DFT results

| Formula | Functional | Surface energy γ [J/m2] | Surface-clearing potential [eV] | Average surface stress τ_avg [N/m] | Separation from the nearest phase boundary [eV] | E_seg [eV] |
|---|---|---|---|---|---|---|
| antimony in silicon (001) under hydrogen at Δμ = −0.28 eV | VASP (PBE) | 0.538 | -0.947 | 0.485 | 0.16 | -1.31 |